Simulation summary

ilmenite-type SnZnO3
functional: r2SCAN
electron density-of-states effective mass: 0.23 mₑ
lightest principal electron mass: 0.23 mₑ
largest principal value of the conduction-band effective mass tensor: 0.24 mₑ
CB to CB+1 separation ΔE at the CBM k-point: 4.09 eV
DOS effective mass md* for holes: 12.22 mₑ
hole effective mass in the lightest direction: 2.25 mₑ

rhombohedral CrBiS3 (R3c)
functional: r²SCAN+rVV10
electron density-of-states effective mass: 1.69 mₑ
lightest principal electron mass: 0.84 mₑ
largest principal value of the conduction-band effective mass tensor: 0.90 mₑ
CB to CB+1 separation ΔE at the CBM k-point: 0.44 eV
DOS effective mass md* for holes: 1.41 mₑ
hole effective mass in the lightest direction: 0.71 mₑ

tetragonal CdSiN2 (I-42d)
functional: r2SCAN
electron density-of-states effective mass: 0.32 mₑ
lightest principal electron mass: 0.33 mₑ
largest principal value of the conduction-band effective mass tensor: 0.34 mₑ
CB to CB+1 separation ΔE at the CBM k-point: 1.47 eV
DOS effective mass md* for holes: 2.83 mₑ
hole effective mass in the lightest direction: 1.06 mₑ

cubic VNiCs2Br6 (Fm-3m)
functional: r²SCAN+U+rVV10
electron density-of-states effective mass: 2.24 mₑ
minimum CB to CB+1 separation ΔE_min around the CBM: 0.13 eV
lightest principal electron mass: 1.81 mₑ
largest principal value of the conduction-band effective mass tensor: 1.81 mₑ
CB to CB+1 separation ΔE at the CBM k-point: 0.23 eV
DOS effective mass md* for holes: 8.47 mₑ

trigonal ThLi2N2 (P-3)
functional: r²SCAN+rVV10
electron density-of-states effective mass: 3.60 mₑ
lightest principal electron mass: 1.40 mₑ
largest principal value of the conduction-band effective mass tensor: 1.55 mₑ
CB to CB+1 separation ΔE at the CBM k-point: 0.06 eV
DOS effective mass md* for holes: 1.04 mₑ
hole effective mass in the lightest direction: 0.95 mₑ

Tl3IBr2 (Cmcm)
functional: r²SCAN+rVV10
electron density-of-states effective mass: 0.72 mₑ
lightest principal electron mass: 0.31 mₑ
largest principal value of the conduction-band effective mass tensor: 0.37 mₑ
CB to CB+1 separation ΔE at the CBM k-point: 0.50 eV
DOS effective mass md* for holes: 1.32 mₑ
hole effective mass in the lightest direction: 0.34 mₑ

monoclinic Cd4CsAs2I3 (C2)
functional: r²SCAN+rVV10
electron density-of-states effective mass: 0.12 mₑ
lightest principal electron mass: 0.11 mₑ
largest principal value of the conduction-band effective mass tensor: 0.15 mₑ
CB to CB+1 separation ΔE at the CBM k-point: 2.42 eV
DOS effective mass md* for holes: 1.50 mₑ
hole effective mass in the lightest direction: 0.68 mₑ

andalusite (Al2SiO5)
functional: r2SCAN
electron density-of-states effective mass: 0.47 mₑ
lightest principal electron mass: 0.46 mₑ
largest principal value of the conduction-band effective mass tensor: 0.49 mₑ
CB to CB+1 separation ΔE at the CBM k-point: 2.11 eV
DOS effective mass md* for holes: 4.32 mₑ
hole effective mass in the lightest direction: 2.43 mₑ

Tl4SeCl2 (Cc)
functional: r²SCAN+rVV10
electron density-of-states effective mass: 0.56 mₑ
lightest principal electron mass: 0.30 mₑ
largest principal value of the conduction-band effective mass tensor: 0.37 mₑ
CB to CB+1 separation ΔE at the CBM k-point: 0.95 eV
DOS effective mass md* for holes: 2.34 mₑ
hole effective mass in the lightest direction: 0.29 mₑ

K2SrTa2O7 (I4/mmm)
functional: r2SCAN
electron density-of-states effective mass: 1.14 mₑ
lightest principal electron mass: 0.31 mₑ
CB to CB+1 separation ΔE at the CBM k-point: 0.11 eV
DOS effective mass md* for holes: 6.69 mₑ
hole effective mass in the lightest direction: 2.70 mₑ
hole effective mass in the heaviest direction: 34.09 mₑ

Hg2GeSe4 (Pc)
functional: r²SCAN+rVV10
electron density-of-states effective mass: 0.10 mₑ
lightest principal electron mass: 0.10 mₑ
largest principal value of the conduction-band effective mass tensor: 0.12 mₑ
CB to CB+1 separation ΔE at the CBM k-point: 0.79 eV
DOS effective mass md* for holes: 0.76 mₑ
hole effective mass in the lightest direction: 0.26 mₑ

monoclinic BaTeO3 (P21/m)
functional: r2SCAN
electron density-of-states effective mass: 4.35 mₑ
lightest principal electron mass: 1.44 mₑ
largest principal value of the conduction-band effective mass tensor: 10.61 mₑ
CB to CB+1 separation ΔE at the CBM k-point: 1.25 eV
DOS effective mass md* for holes: 5.30 mₑ
hole effective mass in the lightest direction: 0.64 mₑ

Sr3SnS4 (R3m)
functional: r²SCAN+rVV10
electron density-of-states effective mass: 0.96 mₑ
lightest principal electron mass: 0.45 mₑ
largest principal value of the conduction-band effective mass tensor: 0.46 mₑ
CB to CB+1 separation ΔE at the CBM k-point: 0.08 eV
DOS effective mass md* for holes: 0.21 mₑ
hole effective mass in the lightest direction: 0.19 mₑ

orthorhombic Zn2LiBO4 (Pnma)
functional: r2SCAN
electron density-of-states effective mass: 0.41 mₑ
lightest principal electron mass: 0.40 mₑ
largest principal value of the conduction-band effective mass tensor: 0.45 mₑ
CB to CB+1 separation ΔE at the CBM k-point: 1.80 eV
DOS effective mass md* for holes: 7.47 mₑ
hole effective mass in the lightest direction: 2.09 mₑ

BiRhS (Pca21)
functional: r²SCAN+D4
electron density-of-states effective mass: 1.288 mₑ
lightest principal electron mass: 0.405 mₑ
largest principal value of the conduction-band effective mass tensor: 0.653 mₑ
CB to CB+1 separation ΔE at the CBM k-point: 0.11 eV
DOS effective mass md* for holes: 1.402 mₑ
hole effective mass in the lightest direction: 0.34 mₑ

Ba3BiBr3 (Pm-3m)
functional: r²SCAN+rVV10
electron density-of-states effective mass: 1.21 mₑ
lightest principal electron mass: 0.49 mₑ
largest principal value of the conduction-band effective mass tensor: 0.49 mₑ
CB to CB+1 separation ΔE at the CBM k-point: 0.00 eV
DOS effective mass md* for holes: 0.81 mₑ
hole effective mass in the lightest direction: 0.37 mₑ